Fe-Co-Ni compound Fe2Co7Ni (No. 156), +1.5% (0001) biaxial strain by DFT (PBE) => (0001) out-of-plane strain -0.918 %
Mn2SSe (No. 156), +0.8% (10-10) biaxial strain by DFT (PBE) (remark: not the ground state) => maximum local spin moment 4.734 μB, strain energy E_s 0.555 meV per atom, average in-plane stress (tensile positive) 0.502 GPa
Au-Ag compound AuAg7 (No. 25) by EAM (force field) (remark: without LO-TO splitting) => maximum zone-center phonon frequency (no LO-TO splitting) 167 cm^-1
scandium aluminum nitride (ScAlN2) (No. 8), -1% (010) biaxial strain by DFT (PBE) => V/N 12.3 A^3/atom